First-principles data

rhombohedral NbBiAg2O6 (R-3) (at 2 GPa) was studied in PET-OMat-S (machine-learned potential), where its volume equals 13 Å³/atom. tetragonal Ti3SrO6 (P4/mmm) was studied in PBEsol, where its volume equals 11 Å³/atom.